{"compound": "C14 Os2Hf", "system": "Ta_Hf, site fraction 1/12", "method": "r2SCAN meta-GGA", "substitution energy [eV]": 0.99}
{"compound": "pyrite-type SiAs2", "space_group": "Pa-3", "system": "Se substituting for As, 1 in 16", "method": "rev-vdW-DF2", "remark": "doubtful: it includes the strain energy of another functional's geometry", "substitution energy [eV]": -0.13}
{"compound": "CuBe2", "space_group": "Fd-3m", "system": "Zn_Cu, site fraction 1/8", "method": "revPBE", "substitution energy [eV]": 0.24}
{"compound": "Cs2TeI6", "space_group": "Fm-3m", "system": "Se substituting for Te, 1 in 4", "method": "r2SCAN meta-GGA", "substitution energy [eV]": 1.03}
{"compound": "RuCuBaAs2", "space_group": "I-4m2", "system": "La_Ba, site fraction 1/5", "method": "DFT (PBE)", "substitution energy [eV]": -0.10}
{"compound": "In2AlGaO6", "space_group": "R3", "system": "Pb substituting for Al, 1 in 4", "method": "DFT (PBE)", "substitution energy [eV]": 6.41}
{"compound": "AlNi4As3", "space_group": "P-6m2", "system": "Sn_Al, site fraction 1/4", "method": "SevenNet-0 (machine-learned potential)", "substitution energy [eV]": 0.49}
{"compound": "IGZO (InGaZnO4)", "space_group": "R3m", "system": "Sn_Ga, site fraction 1/4", "method": "PET-OMat-S (machine-learned potential)", "substitution energy [eV]": 1.74}
{"compound": "zinc-blende cadmium telluride", "system": "Ag_Cd, site fraction 1/16", "method": "DFT-LDA", "remark": "doubtful: it includes the strain energy of another functional's geometry", "substitution energy [eV]": 1.18}
{"compound": "Al5Cd2", "space_group": "I4/mmm", "system": "Ga_Cd, site fraction 1/10", "method": "DFT (PBEsol)", "substitution energy [eV]": -0.20}
{"compound": "Sn3Si5", "space_group": "P3m1", "system": "B substituting for Si (site 3 of 5), 1 in 20", "method": "DFT (PBEsol)", "remark": "doubtful: it includes the strain energy of another functional's geometry", "substitution energy [eV]": 0.46}
{"compound": "Zn4Cd2S3Te3", "space_group": "Cm", "system": "P_Te (site 2 of 3), site fraction 1/9", "method": "r2SCAN meta-GGA", "remark": "doubtful", "substitution energy [eV]": 1.01}
{"compound": "ordered In0.5Sc0.5N", "space_group": "P4/mmm", "system": "Ca_Sc, site fraction 1/8", "method": "DFT (PBEsol)", "substitution energy [eV]": 2.63}
{"compound": "titanium orthosilicate (TiSiO4)", "space_group": "C2", "system": "Hf_Ti, site fraction 1/6", "method": "DFT (PBE)", "remark": "doubtful: it includes the strain energy of another functional's geometry", "substitution energy [eV]": -0.75}
{"compound": "willemite-II silicon nitride", "space_group": "I-43d", "system": "Al_Si, site fraction 1/12", "method": "PET-OMat-S (machine-learned potential)", "substitution energy [eV]": 0.65}
{"compound": "ordered Ga0.5Al0.5As0.5Sb0.5", "space_group": "Cm", "system": "Hg_Ga (next to 2 As and 2 Sb), site fraction 1/8", "method": "DFT-LDA", "remark": "doubtful: it includes the strain energy of another functional's geometry", "substitution energy [eV]": 0.93}
{"compound": "HgCaGeSe3", "space_group": "P-6", "system": "Al_Ge, site fraction 1/6", "method": "r2SCAN meta-GGA", "substitution energy [eV]": -1.49}
{"compound": "NbSiC2", "space_group": "P3m1", "system": "Sb_Nb (site 1 of 2), site fraction 1/8", "method": "r2SCAN meta-GGA", "substitution energy [eV]": 3.58}
{"compound": "Ga3AsSb2", "space_group": "Cm", "system": "In substituting for Ga (next to 2 As and 2 Sb), 1 in 15", "method": "SevenNet-l3i5 (machine-learned potential)", "substitution energy [eV]": 0.01}
{"compound": "Zn3Li", "space_group": "P6_3/mmc", "system": "Ga_Li, site fraction 1/6", "method": "PET-MAD-S 1.6 (machine-learned potential)", "substitution energy [eV]": 0.84}
{"compound": "germania (GeO2)", "space_group": "C2/m", "system": "Nb_Ge (5-fold site), site fraction 1/12", "method": "DFT (PBE)", "substitution energy [eV]": -3.02}
{"compound": "ordered MoS1.5Se0.5", "space_group": "P3m1", "system": "As_S (site 1 of 3), site fraction 1/12", "method": "DFT (PBEsol)", "remark": "doubtful: it includes the strain energy of another functional's geometry", "substitution energy [eV]": 1.94}
{"compound": "ordered Sc0.75In0.25N", "space_group": "Fmmm", "system": "O_N (site 2 of 3), site fraction 1/16", "method": "SevenNet-l3i5 (machine-learned potential)", "substitution energy [eV]": -2.84}
{"compound": "Ru5NbTi4", "space_group": "P4/m", "system": "Ta_Ti, site fraction 1/12", "method": "DFT (PBEsol)", "substitution energy [eV]": 0.89}